HSE06 + spin-orbit coupling run on wide sample 4 of the Si/amorphous Ti0.50Si0.50 junction with Si replaced by B at site 1 of the film (coordination shell of 2 Ti and 4 Si) finished: segregation energy relative to the bulk = -1.35 eV, n-SBH change = 0.008 eV
HSE06 + spin-orbit coupling run on As substituting for Ge in plane 4 (site 3, 1 Ge and 3 Si neighbors) at the a-Ti0.50(Si,Ge)0.50/Si0.5Ge0.5 interface, sample 2 finished: segregation energy relative to the bulk = -0.53 eV, n-SBH change = -0.479 eV
HSE06 + spin-orbit coupling run on sample 2 of silicon contacted by amorphous Ti0.33Si0.67 with the Si atom at site 4 of plane 2 (adjacent to 1 Ti and 4 Si) replaced by As finished: segregation energy relative to the bulk = -0.75 eV, n-SBH change = -0.213 eV
r2SCAN (our DFT code, on VASP's structure) run on B for Si in the film (site 4, with 3 Ti, 2 Ge and 2 Si as neighbours) at a contact of amorphous Ti0.50(Si,Ge)0.50 on Si0.5Ge0.5, sample 4 finished: segregation energy relative to the bulk = -0.54 eV, n-SBH change = -0.07 eV
HSE06 (VASP, unrelaxed, k points: 2) run on wide sample 9 of the Si/amorphous Ti0.50Si0.50 junction with Si replaced by S at site 1 of the film (coordination shell of 2 Ti and 2 Si) finished: segregation energy relative to the bulk = -1.80 eV, n-SBH change = -0.084 eV